Calculated properties

MS1 predicts that Al2Cd2SiGeO8F2 [C2, #5] has a heat of formation of -2.4 eV per atom. PBEsol+D3(BJ) predicts that ordered InAl$_{0.5}$Ga$_{2.5}$P$_3$Bi [Pm, monoclinic] (remark: doubtful: it includes the strain energy of another functional's geometry) has a heat of formation of -0.1 eV per atom. r2SCAN meta-GGA gives hemusite (Cu$_6$SnMoS$_8$) an atomic volume of 20 A^3/atom. DFT-LDA gives YGaO$_3$ [R3c, rhombohedral] a hole effective mass m$_h$* harmonically averaged over directions of 2.090 m0.